Calculated properties

Q: What does r²SCAN give for a cobalt dopant on a copper site (CoCu) in stannite-type copper zinc tin sulfide (1/8 substitution) (remark: doubtful: the moment doesn't fit the electron count, so bands are partly filled on this k-mesh)?
A: The net spin moment of the cell is 2.37 μB and the largest spin moment on one atom is 2.176 μB.

Task: estimate the r²SCAN result for the (10-10) surface of Au3Cu2Zn3 (space group P-62m) (6.0 Å film) (remark: doubtful).
Answer: density of states within about 0.2 eV of the Fermi level 0.368 states/eV per atom

Task: estimate the GGA-PBEsol result for a neutral nitrogen interstitial (Nᵢ) in Nb₂ZrK₃O₉ (space group P-3m1) (supercell size: 30 atoms, reference: pure elements).
Answer: formation energy 1.26 eV

Task: estimate the vdW-DF-cx result for a neutral yttrium vacancy (VY) in Zn₄YCa (space group Immm) (supercell size: 24 atoms, reference: pure elements) (remark: doubtful: it includes the strain energy of another functional's geometry).
Answer: formation energy 4.03 eV

Task: estimate the GGA-PBEsol result for the (11-20) surface of Cd4S3Te (space group R3m) (10.6 Å film).
Answer: calculated smallest direct gap 1.129 eV

Q: What does GGA-PBEsol give for Ni₆Pt₄YLa (space group Immm)?
A: The bulk modulus is 177 GPa.

Q: What does HSE give for neutral aluminum on the arsenic site (AlAs) in AlGa₄P₄As (space group I-4m2) (periodic cell with 50 atoms)?
A: The calculated widest gap near the Fermi level is 0.853 eV, the calculated gap between filled and empty levels is 0.532 eV, the net spin moment of the cell is 2 μB and the largest spin moment on one atom is 0.282 μB.

Task: estimate the vdW-DF-cx result for Hf₂Ge (space group P-62m).
Answer: density of states within about 0.4 eV of the Fermi level 0.539 states/eV per atom

Task: estimate the GGA-PBEsol result for Heusler SnNi₂Nb(1 1 0) surface (film thickness 13.0 Å).
Answer: surface energy 1.50 J/m2

Task: estimate the HSE result for Pb₄SeTe₃ (space group Cmmm).
Answer: calculated widest gap near the Fermi level 0.891 eV and calculated gap between filled and empty levels 0.891 eV

Task: estimate the DFT-LDA result for WMoTi₂Ge₄Si₄ (space group C222).
Answer: density of states within about 0.4 eV of the Fermi level 0.383 states/eV per atom

Task: estimate the r²SCAN result for beta-SnLi.
Answer: density of states within about 0.4 eV of the Fermi level 0.241 states/eV per atom

Q: What does r²SCAN give for a tin dopant on a hafnium site (SnHf) in Zr₃HfN₂ (space group Cmmm) (1/4 substitution)?
A: The density of states within about 0.4 eV of the Fermi level is 0.445 states/eV per atom.

Task: estimate the HSEsol result for In substituting for Hg in Cu2HgGeS3Se (space group Cm) (1 in 4) (remark: doubtful).
Answer: net spin moment of the cell 0.000 μB and largest spin moment on one atom 0.000 μB

Task: estimate the GGA-PBEsol result for Nb₉Ta(1 0 1) surface (space group P4/mmm) (film thickness 12.8 Å).
Answer: surface energy 2.66 J/m2

Q: What does HSE give for a neutral H interstitial in AuAsTe (space group P-1) (30-atom cell)?
A: The density of states within about 0.4 eV of the Fermi level is 0.260 states/eV per atom.